PBEsol gives the (010) surface of Pd5CuGa6 (#65) (d_slab = 6.5 Å) (remark: doubtful) a density of electronic states g(E) within roughly 0.2 eV on either side of the Fermi level of 0.427 states/eV per atom.
r2SCAN+SOC gives the (001) surface of Ag8In (#139) (d_slab = 4.1 Å) (remark: doubtful) a density of electronic states g(E) within roughly 0.2 eV on either side of the Fermi level of 0.361 states/eV per atom.
r²SCAN gives the (100) surface of Ti2Ga3 (#83) (d_slab = 9.3 Å) a density of electronic states g(E) within roughly 0.2 eV on either side of the Fermi level of 0.590 states/eV per atom.
HSE03+SOC predicts that the (110) surface of Sc3Ir2Cu (#123) (d_slab = 4.4 Å) (remark: doubtful) has a density of electronic states g(E) within roughly 0.2 eV on either side of the Fermi level of 0.645 states/eV per atom.